lead magnesium iodide PbMg$_{2}$I$_{6}$ (R3m, No. 160), -0.8% uniaxial strain along [0001]
functional: PBE+D3(BJ)
lattice constant a: 4.233 Å
lattice constant c: 62.29 Å
density: 5.242 g/cm³
mean distance to the nearest neighbour: 3.026 Å
shortest distance from I to its first shell of neighbours: 2.940 Å
longest distance from I to its first shell of neighbours: 3.199 Å

La$_{2}$GeSiO$_{7}$ (Cm, No. 8)
functional: GGA-PBEsol
remark: without LO-TO splitting
highest zone-center phonon frequency: 947 cm-1